{"compound": "Cu2 Nb1 Zr3", "space_group": "P4/mmm", "method": "HSE06", "D(E) averaged from about 0.4 eV below to about 0.4 eV above EF [states/eV per atom]": 0.954}
{"compound": "As3 Ga5 P1 Sb1(0 1 0) slab", "space_group": "Cm", "system": "8.1 Å film", "method": "HISS+SOC", "valence band maximum below the vacuum level [eV]": 5.55}
{"compound": "galena (lead sulfide)", "method": "LDA", "calculated HOMO-LUMO gap [eV]": 0.078, "calculated widest band gap in the vicinity of the Fermi level [eV]": 0.258, "measured": "band gap 0.41 eV (cubic, 298 K)"}
{"compound": "Sr2Ni3", "space_group": "Cmce", "method": "LDA", "average volume per atom [Å³ per atom]": 18.5}
{"compound": "Al4 Ga1 P2 Sb3", "space_group": "Cm", "system": "Se-for-Sb substitution (next to 2 Al and 2 Ga), 1 in 9", "method": "r²SCAN", "a [Å]": 7.199, "b-axis lattice constant [Å]": 20.62, "lattice constant c [Å]": 4.146, "avg. dopant–NN distance (4 neighbors) [Å]": 2.601, "volume change per atom [%]": -1.312}
{"compound": "Sb2 Ti8 Zn1(1 1 0) slab", "space_group": "C2/m", "system": "7.8 Å film", "method": "LDA", "electron work function [eV]": 3.89}
{"compound": "rubidium lithium molybdate (RbLiMoO4)", "space_group": "Cc", "system": "Pb-for-Li substitution, 1 in 4", "method": "HISS", "calculated widest band gap in the vicinity of the Fermi level [eV]": 2.882, "calculated HOMO-LUMO gap [eV]": 2.369, "total spin magnetic moment of the cell [Bohr magnetons]": 1, "maximum site-projected spin moment [Bohr magnetons]": 0.504}
{"compound": "Hf1 Nb1 Sn1(0 0 1) slab", "space_group": "I4/mmm", "system": "22.7 Å film", "method": "HSE06", "calculated Eg [eV]": 0.00}
{"compound": "InGa3S6", "space_group": "P1", "method": "PBEsol", "formation energy per atom [eV/atom]": -0.65}
{"compound": "Ge1 O6 Sc1 Ta1", "space_group": "P4_2nm", "method": "GAM", "direction-averaged hole mass mh (harmonic mean) [m_e]": 2.061}
{"compound": "lanthanum cuprate (La2CuO4)", "space_group": "Cmce", "system": "Hf-for-Cu substitution, 1 in 4", "method": "BLYP", "D(E) averaged from about 0.4 eV below to about 0.4 eV above EF [states/eV per atom]": 0.105}
{"compound": "HfB2", "space_group": "P-3m1", "system": "Sn substituting for Hf, 1 in 18", "method": "r²SCAN", "ΔE_sub [eV]": 7.41}
{"compound": "TaSn3Se8", "space_group": "P-3m1", "method": "r²SCAN", "D(E) averaged from about 0.4 eV below to about 0.4 eV above EF [states/eV per atom]": 0.203}
{"compound": "ScZn2", "space_group": "P63/mmc", "system": "Cd substituting for Zn (6-fold site), 1 in 24", "method": "optB88-vdW", "remark": "doubtful: it includes the strain energy of another functional's geometry", "ΔE_sub [eV]": 0.40}
{"compound": "FeGeOSe", "space_group": "Pca21", "system": "sheet, 1 layer", "method": "HSEsol", "remark": "not the ground state", "EA [eV]": 3.53}
{"compound": "magnesium orthosilicate (Mg2SiO4)", "space_group": "Fd-3m", "system": "Mn-for-Mg substitution, 1 in 16", "method": "HSE06", "ΔE_sub [eV]": 2.13}